formula	case	method	calculated minimum direct band gap [eV]
cristobalite-like BPO₄	ε_biax = +1.5% in the (001) plane	LDA	7.944